{"compound": "InMg2PN4", "space_group": "Pmn2_1", "method": "G0W0 from r2SCAN", "fast impact-ionisation onset E_onset (electrons, G0W0) [eV]": 9.9, "computed G₀W₀ QP energy gap taken as input to the ionization rates [eV]": 3.70, "onset energy of fast impact ionization for holes (G0W0) [eV]": 7.1, "hot-electron lifetime 15 eV above the conduction band edge (G0W0) [fs]": 1.45}
{"compound": "dicalcium silicide", "space_group": "Fm-3m", "method": "G0W0 from r2SCAN", "fast impact-ionisation onset E_onset (electrons, G0W0) [eV]": 3.8, "computed G₀W₀ QP energy gap taken as input to the ionization rates [eV]": 1.27, "onset energy of fast impact ionization for holes (G0W0) [eV]": 1.6, "hot-electron lifetime 15 eV above the conduction band edge (G0W0) [fs]": 0.26, "observed": "Ca2Si (Pnma): band gap 0.9 eV (298 K)"}